* indium sulfide In₂S₃ in R3̄c: r²SCAN+rVV10 energy of formation -0.8 eV per atom [expt.: In2S3 (I41/amd): formation enthalpy = -85 kcal/mol, or -0.737 eV/atom (298 K)]
* scandium gallium oxide ScGa₃O₆ in R3̄: MACE-MPA-0+D3(BJ) (machine-learned potential) elastic Debye temperature 580.9 K
* nitratine (NaNO₃): revTPSS theoretical widest gap near the Fermi level 3.296 eV, theoretical gap between filled and empty levels 3.296 eV
* tin oxide SnO₂ in P3₂21, (0001) facet, slab thickness = 10.6 Å: MACE-MPA-0 (machine-learned potential) surface energy 0.4 J/m²
* In2NP in P3m1, (11-20) surface, 5.7 Å film: GGA-PBEsol surface energy 0.7 J/m²
* intermetallic NiCuAl (100) in I4mm, slab thickness = 7.3 Å: GGA-PBE work function 4.5 eV
* 4H-SnS₂ in P6₃mc: PBE+D3(BJ) theoretical smallest direct gap 1.412 eV [expt.: SnS2 (CdI2 type, P-3m1): smallest direct gap = 2.88 eV (single crystal, forbidden direct transitions, optical absorption)]
* titanium niobium nitride Ti₂NbN₃ in I4/mmm, (001) facet, slab thickness = 19.4 Å: GGA-PBE density of states within about 0.2 eV of the Fermi level 0.447 states/eV per atom
* MnCr2S4 in I41/amd, neutral Cr-on-Mn antisite, 28-atom cell, from the pure elements: DFT-LDA defect formation energy 0.1 eV
* MgTe in Fm-3m, (110) surface, 12.5 Å film: PBEsol+D3(BJ) ionization potential 4.8 eV
* CdZnAsI in R3m: PET-MAD-S 1.6 (machine-learned potential) bulk modulus 29 GPa
* In5PAsSb3 in R3m, (11-20) surface, 4.5 Å film: GGA-PBEsol surface energy 0.4 J/m²